Computed values

formula	space group	functional	bulk modulus [GPa]
monoclinic ordered Ga0.4Al0.6P	C2, #5	PET-OMAD-S (machine-learned potential)	81